Compound & Symmetry & System & Functional & Remark & Result \\
\hline
a single Zr adatom on Au(111) & - & - & r²SCAN+rVV10 & - & ΔE(hcp − fcc) -0.028 eV \\
α-cristobalite SiO2(101) with 4.9 single silanols per nm² & - & Cl atom (in Cl3HOV; bonded to V; one of 2 alike) of the adsorbed product of the step O-H* + VOCl3 → O-VCl3(OH)*, coverage 0.61 per nm² & r²SCAN+rVV10 & the product may have lower forms & Cl–V bond length 2.18 angstrom; vertical distance above the highest heavy atom of the adsorbate-free surface 1.5 angstrom \\
OH/H-terminated GaAs(110) (one OH on each surface Ga, one H on each surface As) & - & band of the Mo-Cl stretch of Cl bonded to Mo (mixed with the skeletal bend at Mo bonded to Cl and three O; one mode per cell) at the reacting site after the step O-H* + MoO2Cl2 → O-MoO2Cl* + HCl, lateral cell size 1.4 nm² & DFT (PBEsol) & the product may have lower forms & harmonic frequency ω 444 1/cm \\
perovskite BaTiO3 with 1 Ga for Ti and 1 Ta for Ti in 8 formula units & - & lowest arrangement found, stress-free, space group Cm & DD-PBE0 on r²SCAN+rVV10 geometries & not checked against measurements & calculated electronic band gap 3.61 eV \\
W & Im-3m, No. 229 & ordered alloy with In on 1 of 16 W sites, neutral W15In supercell, space group Pm-3m, uniaxial tension along [100], transverse stresses relaxed & DFT (r2SCAN) & not checked against measurements; earlier instabilities weren't tested & theoretical tensile strength, taken at the first true-stress peak 24.5 GPa; critical engineering strain εc at peak tensile stress 18.1 %; Δσ_ideal/σ_ideal(pure host) -24.3 % \\
splitting of surface-bound CH3CH(CH3)OH into surface-bound CH3CH(CH3)O and H on the rhodium (111) surface already carrying 1.9 ethylcyclopentadienyl ligands per square nanometer & - & simulation cell of 1.57 nm² in the surface plane & optB88-vdW//rev-vdW-DF2 & the same calculation in rev-vdW-DF2 missed its lab check on clean surfaces' barriers; it binds differently on the clean surface; the clean surface's cell may differ in width & coverage-induced shift of the transition-state energy from its clean-surface value, both relative to the gas phase -0.10 eV \\
Mn substituting for Al at the Σ9 (221)[1-10] symmetric tilt grain boundary in CsCl-type RuAl & - & substituting for Al 1.7 Å from the boundary plane, one solute atom per 0.80 nm² & DFT (r2SCAN) & not checked against measurements & impurity segregation energy with respect to a substitutional lattice site in bulk RuAl (negative if bound) -0.03 eV \\
amorphous InGaZnO_x (In/Ga/Zn molar ratio 2/3/1) & - & In atom (with a share of the trapped electrons; neighbours O at 2.13, 2.20, 2.37 and 2.42 Å; nearest metal Zn at 2.82 Å; 5.24 Å from the defect) at interstitial H (charge -1; as a hydroxyl; nearest metals Ga at 2.5 Å, In at 2.7 Å, In at 2.8 Å, In at 3.0 Å and Ga at 3.0 Å) & LAK ΔSCF on r²SCAN geometries & not checked against measurements; a learned potential made the glass; it may ionize in a larger cell; metals trap two of the electrons, and in HSE06 such forms are almost never as stable as charge +1; without the cell's charged background, about 0.2 eV higher per unit of positive charge & In 3d core-level binding energy shift relative to the In average in the defect-free film -0.76 eV \\
hydrogen interstitial (H_i) in amorphous Ga-Zn oxide with Ga:Zn = 1:2 & - & - & DD-PBE0 & a learned potential made the glass; the activation energy is too high, to judge by measurements & σEm,LR over samples, from the deepest site, q = +1 0.16 eV \\
MgAl2O4 spinel & Fd-3m, No. 227 & Mg-site Ir, chemical potentials referenced to the elemental phases & hybrid DFT (HSE06) & a hybrid suits this metal reservoir poorly; not checked against measurements & formation energy (EF = Eg/2) 8.50 eV; stable charge state q at midgap EF 0.00 e; ΔEf(q = +3) with the Fermi energy at the VBM 2.28 eV; ΔEf(q = +2) with the Fermi energy at the VBM 3.46 eV; ΔEf(q = +1) with the Fermi energy at the VBM 5.50 eV; ΔEf(q = 0) with the Fermi energy at the VBM 8.50 eV \\
Ge–F bond cleavage in Ge(OH)3-F by HF in aqueous solution & - & with 3 extra explicit water molecules and 1 M etchant, via an associative route & PBE0-D3(BJ)/SMD//B3LYP-D4 & this method missed its lab check & relative Gibbs energy of the pre-reactive complex (25 °C, separated reactants as zero) 13.7 kJ/mol; activation free energy ΔG‡ from the isolated reactants to TS1 at 25 °C (H transfer with formation of the Ge-F bond) 25.4 kJ/mol; G(adduct intermediate) − G(separated reactants) at 25 °C 3.2 kJ/mol; G_rel of transition state 2 (H transfer and Ge–F bond rupture, 25 °C, zero at the isolated reactants) 26.4 kJ/mol; ΔGPC relative to isolated reactants (T = 25 °C) 13.5 kJ/mol \\
one CO molecule on free-standing monolayer 1H-MoS2 with a hole of one ring (three Mo and three S columns) & - & in its physisorption well & r²SCAN+rVV10 & the molecule can also react with the sheet & minimum molecule–sheet distance d(O_mol–S_sheet) 3.47 angstrom; O-C bond length in the molecule 1.136 angstrom; displacement of the most displaced sheet atom 0.02 angstrom; M_tot (spin) 0.00 μ_B; magnitude of the largest atomic moment opposing the main one, in its PAW sphere 0.27 μ_B; max. local moment magnitude (PAW sphere) 0.44 μ_B \\